Crystal, Case, Functional, Remark, Length of the shortest adsorbate-to-surface C-Ir bond [angstrom]
"CF adsorbed on Ir(111), with a quarter layer of O in fcc hollows (2×2)", "coverage 0.98 per nm², intact", rev-vdW-DF2, "at best metastable, as a reacted form is lower in r2SCAN+rVV10; a bond of the surface opens", 1.97